PBE run on Fe2CoPd [P4/mmm], (110) surface, 5.8 Å film finished: nearest-neighbor distance averaged over all atoms = 2.464 Å, height difference between the highest and lowest nuclei in the film = 3.946 Å, minimum interatomic distance = 2.371 Å
PBE run on In3Al2As2Sb3 (11-20) surface [#160], 4.4 Å thick finished: nearest-neighbor distance averaged over all atoms = 2.623 Å, height difference between the highest and lowest nuclei in the film = 3.207 Å, minimum interatomic distance = 2.429 Å
PBE run on rock-salt LaAs (001) surface, 12.4 Å thick finished: nearest-neighbor distance averaged over all atoms = 3.041 Å, height difference between the highest and lowest nuclei in the film = 9.255 Å, minimum interatomic distance = 3.007 Å
PBE+D3(BJ) run on YCBr [#12], ultrathin sheet, 1 ML finished: nearest-neighbor distance averaged over all atoms = 2.176 Å, out-of-plane distance between the outermost atoms = 6.696 Å, a = 3.756 Å, unit-cell edge length b = 6.908 Å